rock salt MgO, Nb on the Mg site, each chemical potential set to the energy per atom of the pure element / hybrid DFT (HSE06) (remark: a hybrid suits this metal reservoir poorly; not checked against measurements) / formation energy for E<sub>F</sub> in the middle of the band gap: 2.33 eV / energetically most favorable charge state, Fermi level halfway between VBM and CBM: 2 e / E<sub>form</sub> at the VBM (q = +3): -6.84 eV / E<sub>form</sub> at the VBM (q = +2): -4.21 eV / E<sub>form</sub> at the VBM (q = +1): -0.58 eV / E<sub>form</sub> at the VBM (q = 0): 4.06 eV